DFT-PBEsol predicts that Mo self-diffusion along the Σ7 (321)[-111] symmetric tilt grain boundary in bcc Mo (remark: the same calculation in r2SCAN missed its lab check) has a migration activation energy of Mo monovacancies along [-111] of 1.11 eV, a migration activation energy of Mo monovacancies along [1-45] of 1.57 eV, an E_m of the Mo self-interstitial along [-111] of 0.55 eV and an E_m of the Mo self-interstitial along [1-45] of 1.91 eV.